r²SCAN+rVV10 run on HgCdS₂ (I4̄2d, No. 122) finished: density = 6.20 g/cm³, E_compound − E_competing phases = 26 meV per atom, cohesive energy = 2.53 eV atom⁻¹